First-principles data

r2SCAN+rVV10 with HSE06 band edges run on Sn₃O₄ (tritin tetraoxide) in P2₁/c, V_O, 4e (0.23, 0.68, 0.5), under optimal growth conditions for forming this defect (remark: further charges may be stable) finished: formation energy with the Fermi level at midgap = 1.49 eV
r2SCAN with HSE06 band edges run on Ag₃Cu₃P₂S₈ in P1, Sᵢ, at the chemical potential limit most favorable to the defect (remark: further charges may be stable) finished: formation energy with the Fermi level at midgap = 1.70 eV